HSE06 hybrid DFT predicts that the (110) YScAuAg surface [F-43m] (4.9 Å film) has a calculated band gap Eg of 0.00 eV.
HSE06 hybrid DFT predicts that the (100) MgLa2Y surface [I-4m2] (9.9 Å film) (remark: doubtful: it includes the strain energy of another functional's geometry) has a surface energy of 0.77 J/m².
r2SCAN meta-GGA gives CaLa2CSn [P4/mmm] a unit cell dimension a of 5.207 Å and a c lattice constant of 5.054 Å.
OFR2 gives Ti3Mo2Ni [P4/mmm] (remark: doubtful: it includes the strain energy of another functional's geometry) an E_form of -0.19 eV atom⁻¹.